Calculated properties

| Compound | Space group | System | Theory | Result |
|---|---|---|---|---|
| gallium(II) sulfide | R-3m | two-dimensional structure, 2-layer slab | PBE0+D3(BJ)-ATM | EA 3.18 eV |
| Ga5Al2P2As5 | Cm | neutral Ga-site vacancy (VGa) (site 5 of 5), 42-atom host supercell | PBE | avg. 1NN radial relaxation around the defect (+ outward, − inward) -0.077 Å; largest displacement magnitude among host-lattice atoms 0.273 Å |
| Pt3Se4Te2 | P3m1 | sheet, 1 layer | rev-vdW-DF2 | formation energy per atom -0.31 eV/atom |
| aluminum tantalate(110) | C2/m | film thickness 10.9 Å | PBE | EA 3.21 eV |
| Li2AgPb | - | (110) film, about 9 Å thick, with Sb for the outermost Pb | PBE | density of states N(E) averaged over approximately EF ± 0.2 eV 0.267 states/eV per atom |
| NbSiC2 | R3m | - | PET-OMat-S (machine-learned potential) | average volume per atom 12.5 Å^3/atom |
| In3AlGa2P3As3 | P31m | - | PBE | formation energy per atom -0.28 eV/atom |
| Cd3SSeTe(100) | Imm2 | film thickness 8.9 Å | PBE | VBM depth below vacuum 5.44 eV |
| GaNbC2 | P63mc | (10-10) surface, 14.9 Å film | PET-OMat-S+D3(BJ) (machine-learned potential) | surface energy per unit area 1.82 J/m2 |
| CuAl7 | Cmmm | neutral Al-site vacancy (VAl) (next to 11 Al and 1 Cu), 32-atom host supercell | PBE | avg. 1NN radial relaxation around the defect (+ outward, − inward) -0.064 Å; largest displacement magnitude among host-lattice atoms 0.120 Å |
| CuGa2SiN4 | P-6m2 | neutral N-site vacancy (VN) (next to 3 Cu), 32-atom host supercell | PBEsol | avg. 1NN radial relaxation around the defect (+ outward, − inward) -0.338 Å; largest displacement magnitude among host-lattice atoms 0.338 Å |
| Cu2GeSe3 | Cc | (010) surface, 11.9 Å film | r²SCAN | surface energy per unit area 0.41 J/m2 |
| zinc-blende SiGe | F-43m | neutral Si-on-Ge antisite, 54-atom cell | PBEsol | avg. 1NN radial relaxation around the defect (+ outward, − inward) -0.036 Å; largest displacement magnitude among host-lattice atoms 0.036 Å |
| TaNbP4(010) | Cm | film thickness 8.2 Å | PBE | workfunction 4.47 eV |
| TiHfCN | R3m | neutral C-site vacancy (VC), 28-atom host supercell | PBEsol | avg. 1NN radial relaxation around the defect (+ outward, − inward) 0.100 Å; largest displacement magnitude among host-lattice atoms 0.136 Å |
| GaAlNP(11-20) | P3m1 | film thickness 6.9 Å | PBEsol | surface energy per unit area 0.46 J/m2 |